the aqueous cleavage of the Si-N bond of Si(NH2)3-NH2 (a cluster model of silicon nitride) by OH⁻ (4 further explicit waters, etchant at 1 mol/L, associative path) was studied in DLPNO-CCSD(T)/CBS//B3LYP-D4 plus ωB97M-V/SMD solvation (remark: this method missed its lab check; the change with temperature is unreliable; ωB97M-V's Si-N barriers are far below those from measured etch rates), where its base-10 logarithm of the per-bond Eyring rate in s⁻¹ at 80 °C and an etchant concentration of 1 mol L⁻¹ equals 1.7.
the clean monoclinic WO3(001) surface after O-to-S exchange at 1.8 sites per nm² (in-plane supercell area: 1.08 nm2) was studied in r2SCAN+rVV10, where its total number of ruptured back bonds in the cell equals 0.
A substitutional Tc impurity at the Ga site in beta-gallium oxide [C2/m] (charge +1, spin 3/2, on the Ga site with 6 O at a mean 2.00 Å, about Cs symmetry, nucleus: Ga with 6 O at 1.92 to 2.13 Å, 3.1 Å from the atom with the most spin, mean of 2 alike) was studied in r2SCAN on HSE06 geometries (remark: the isotropic part lacks core polarization; in a test radical the isotropic part was over 25% off the all-electron value), where its A_iso(⁶⁹Ga) equals 42.0 MHz and its ⁶⁹Ga anisotropic hyperfine parameter b (A∥ = a + 2b) equals 1.28 MHz.
Cr in solid solution in VN [P-6m2, hexagonal] (element-rich limits at μ_i = μ_i(pure element) or where a vacancy formation energy reaches zero, other compounds neglected) was studied in RPBE on r2SCAN geometries (remark: the same calculation in r2SCAN missed its lab check), where its activation energy for V-vacancy-mediated diffusion at equilibrium under V-rich conditions, referenced to the most stable site equals 6.59 eV and its equilibrium activation energy Q for diffusion via V vacancies in the N-rich limit, measured from its lowest-energy site equals 4.65 eV.
Within r2SCAN+rVV10, the reaction O-Co(iPr-amd)* + N2H4 → O-Co(NHNH2)* + HiPr-amd (co-reactant's ligand exchange; following O-H* + Co(iPr-amd)2 → O-Co(iPr-amd)* + HiPr-amd; the grafted Co is bonded to one O and one OH of the surface; iPr-amd = N,N'-diisopropylacetamidinato) on hydroxylated (101) surface of α-cristobalite SiO2, 4.9 OH nm⁻², all single silanols (1.63 nm² simulation cell) (remark: the reference surface isn't in its lowest form; the reference surface relaxed to a lower form) is found to have a new Co-N bond length in the product of 1.82 angstrom.
single Sc atom on suspended single-layer GaSe with one V_Se in the top face (at its adsorption site for approach from above) was studied in r2SCAN+rVV10 (remark: this method missed its lab check), where its out-of-plane position relative to the sheet centre plane equals 2.94 angstrom.
Within harmonic transition-state theory on rev-vdW-DF2, the TaSi2(10-12) surface reaction Ta(CH3)3Cl2* → Ta(CH3)3Cl* + Cl* (Si-terminated slab, 11.8 at./nm² of preadsorbed Si) (periodic surface cell of 1.53 square nanometres) (remark: this method missed its lab check on clean surfaces' barriers; no saddle, as the path falls straight to the products; may be too fast, as any rise to the separated fragments isn't counted) is found to have a log10(k_f/s⁻¹) at 200 °C of 13.0, a log10(k_f/s⁻¹) at 300 °C of 13.1, a log10(k_f/s⁻¹) at 400 °C of 13.1 and a log10 of the reactive sticking probability at 300 °C of 0.0.
Within r2SCAN with HSE06 band edges, the point defect B_i in ordered Mg0.5Zn0.5O [Pmc21, orthorhombic] (ordered compound, μ_i set to the pure elements) (remark: a lower state may be missing; an unsure finite-size correction; not checked against measurements) is found to have a defect formation energy E^f for a mid-gap Fermi level of -0.25 eV and a thermodynamically stable charge state at E_F = E_VBM + E_g/2 of 3 e.
Within r2SCAN on HSE06 geometries, a Li_i-N_O pair in monoclinic HfO2 [P21/c, monoclinic] (charge +1, spin 1/2, on the O site with 3 Hf at a mean 2.08 Å, about C1 symmetry, nucleus: Li with 4 O at 1.81 to 2.27 Å, 1 N at 2.11 Å and 3 Hf at 2.46 to 2.75 Å, part of the defect, 2.11 Å from the atom with the most spin) (remark: this charge is never the stable one) is found to have an isotropic hyperfine constant a(⁷Li) of -2.03 MHz, a dipolar HFCC A_dip of ⁷Li (A∥ = A_iso + 2A_dip) of 2.23 MHz, a ⁷Li quadrupolar coupling constant C_Q of 0.24 MHz and a net unpaired spin inside the atomic Voronoi polyhedron of 0.001 electrons.
Within optB88-vdW//rev-vdW-DF2, the elementary step NH2(ads) + O(ads) → NH(ads) + OH(ads) on Si-terminated ZrSi2(021) with axes c < a < b (remark: the same calculation in rev-vdW-DF2 missed its lab check) is found to have a ΔE‡ from the separately adsorbed reactants of 1.00 eV.
Within PBEsol ΔSCF on HSE06 geometries, a Zn atom (bonded to 4 O at 1.95 to 2.06 Å; 2.6 Å from the defect's centre; 1.8 Å into the amorphous InGaZn4O7 from the interface) at an O vacancy (charge +2; 0.6 Å into the amorphous InGaZn4O7 from the interface) in a stack of amorphous HfO2 on amorphous InGaZn4O7 (remark: atoms' shifts narrowly missed their lab check; one small model of the interface; includes a wider rearrangement of the stack) is found to have a Zn 2p BE shift vs. the same atom without the defect of 0.25 eV, an initial-state term of ΔE_B(Zn 2p) relative to the same atom in the defect-free model of 0.16 eV and a final-state term of ΔE_B(Zn 2p) relative to the same atom in the defect-free model of 0.09 eV.
Within r2SCAN meta-GGA, an O atom (bonded to 1 In and 2 Ga; 1.72 Å from the defect) at an O vacancy (charge +2; the missing O was bonded to 2 In and 2 Ga; nearest metals Ga at 1.7 Å, Ga at 2.2 Å, In at 2.5 Å, In at 2.9 Å and Ga at 3.1 Å) in amorphous InGaO_x (In/Ga = 1/5) (remark: such values missed their lab check; a learned potential made the glass; includes a lasting rearrangement of the glass) is found to have a C_Q(¹⁷O) of 4.52 MHz and a η_Q of 0.45.